First-principles data

PBEsol+SOC gives Bi substituting for Ir (site 2 of 2) in FeIr3 (P4/mmm) (1 in 24) a density of states N(E) averaged over approximately EF ± 0.4 eV of 1.093 states/eV per atom, a maximum local spin moment of 2.403 μB and a magnitude of the largest atomic orbital magnetic moment of 0.103 μB.

HSEsol predicts that Mn substituting for Fe in Sr3HfFe2O9 (P-3m1) (1 in 6) (remark: doubtful: the cells may differ in a second way, such as a distortion that only some of them made, so their differences needn't come from the stated change) has a theoretical electronic gap between occupied and empty levels of 0.757 eV and a maximum local spin moment of 3.869 μB.

GGA-PBEsol predicts that a Zn-for-Co substitution in Co₄PdSe₈ (No. 119) (substituted fraction x = 1/8) has a substitutional energy of 0.8 eV.

r²SCAN gives a neutral Cl vacancy (next to 1 Mg and 2 Mn) in a sheet of Mg2MnCl6 (27-atom cell) a total magnetic moment per cell of 14 μB and a maximum local spin moment of 4.571 μB.